Formula; Space group; Method; Remark; Mixing energy relative to BaMg2Pb2 and BaMg2Sb2 in the P4/nmm structure [meV atom⁻¹]
Pb3Mg4Ba2Sb; #115; PBEsol; doubtful: the cell and its end members may not have kept one structure; 2.180
PbMg2BaSb; #25; PET-OMat-S (machine-learned potential); doubtful: the cell and its end members may not have kept one structure; -0.599